Calculated properties

orthorhombic TiSc₃N₄ (space group Cmmm, No. 65), neutral Sc-site vacancy (site 1 of 2), 32-atom cell; HSE06 hybrid DFT; D(E) averaged from about 0.4 eV below to about 0.4 eV above E_F 0.092 states/eV per atom
wurtzite LiBr (space group P63mc), (10-10) surface, 7.2 Å film; DFT (PBEsol); electron affinity χ 2.14 eV
YGaGe (space group P3m1); SevenNet-l3i5 (machine-learned potential); lowest zone-center optical phonon frequency (negative if imaginary) 135.6 cm⁻¹
orthorhombic Ni₄LaSi (space group Cmmm, No. 65), neutral Si-site vacancy, 36-atom cell; MS0; D(E) averaged from about 0.4 eV below to about 0.4 eV above E_F 0.595 states/eV per atom